rev-vdW-DF2 predicts that acetylacetone (enol) adsorbed on Mo(110), with half a layer of O in threefold hollows (2×1) (coverage 0.89 per nm², intact) (remark: at best metastable, as a reacted form is lower in r2SCAN+rVV10) has a shortest bond from adsorbate O to surface Mo of 2.24 Å.